Formula & Space group & Case & Functional & Remark & Result & expt. \\
\hline
Ge$_{2}$Si & Cmcm, #63 & - & HSE & - & computed minimum direct energy gap 0.76 eV & - \\
vacancy-ordered double perovskite Cs$_{2}$TeCl$_{6}$ & Fm$\bar{3}$m, #225 & - & rev-vdW-DF2 & - & density 3.56 g/cm³ & density 3.51 g/cm³ (cubic) \\
ZrSn$_{2}$O$_{6}$ & Cmmm, #65 & - & GGA-PBEsol & - & net magnetic moment μ 0.00 μ_B/atom & - \\
AuHg$_{3}$ & Pm$\bar{3}$m, #221 & - & r²SCAN & - & volume 21.8 Å^3/atom & - \\
PbTbF$_{5}$ (10$\bar{1}$1) surface & P3m1, #156 & - & r²SCAN & perhaps lowered by a distortion & surface energy per unit area 0.30 J m-2 & - \\
BaHf(BO3)2 & R-3 & - & r²SCAN & - & bulk modulus B$_{0}$ 100 GPa & - \\
Cs$_{3}$CuSn$_{4}$ & Pmmn, #59 & temperature: 300 & HSE & - & HSE06 BTE lattice thermal conductivity κ$_{L}$ in the best-conducting direction at room temperature 0.62 W/(m·K); mean phonon thermal conductivity κ$_{ph}$ at room temperature for isotopically pure material (Boltzmann transport, HSE06) 0.37 W/(m·K); fraction of the scattering of heat-carrying phonons arising from four-phonon (4ph) processes in an HSE06 Boltzmann transport calculation at room temperature 17.6 %; Λ at κ$_{cum}$/κ$_{L}$ = 0.5 (HSE06 phonon BTE, 300 K) 8.0 nm; κ$_{lat}$ (a axis, 300 K, HSE06 BTE) 0.26 W/(m·K); b-axis lattice thermal conductivity at room temperature (HSE06, phonon BTE) 0.22 W/(m·K) & - \\
LuSc$_{2}$Pt$_{3}$ & Cmmm, #65 & - & r²SCAN, with independent particles & - & optical constant k of the film at 193 nm 2.42; film refractive index at 193 nm 1.60; thickness for OD 3 at 193 nm 44 nm & - \\